Computed values

Crystal; Space group; Method; Result
HfTi2AlN; Cmcm; r2SCAN; formation energy -1.08 eV/atom
cubic MnHg₁₅S₁₆; #217; Hartree-Fock; largest spin moment on one atom 4.706 μB